Computed values

- PbSiGe₁₀ (#1): HSEsol (remark: doubtful: it includes the strain energy of another functional's geometry) energy of mixing from PbGe5 and SiGe5 in the P21 structure 15.72 meV/atom